First-principles data

amorphous InGaZnO4 (cooled at 3 K/ps), O atom (bonded to 3 In and 1 Zn; 3.69 Å from the defect) at interstitial H (charge -1; as H on metal; nearest metals Zn at 1.8 Å, In at 2.0 Å, Zn at 2.1 Å, Ga at 3.1 Å and Ga at 3.4 Å) by r2SCAN (remark: not checked against measurements; a learned potential made the glass; usually not the lowest form at this charge; includes a lasting rearrangement of the glass; without the cell's charged background, about 0.2 eV higher per unit of positive charge; with the core hole its sign may differ) => O 1s binding energy shift in the initial-state approximation, relative to the O mean in the pristine film 0.30 eV, O 1s binding energy shift without final-state effects, relative to the same atom in the absence of the defect -0.14 eV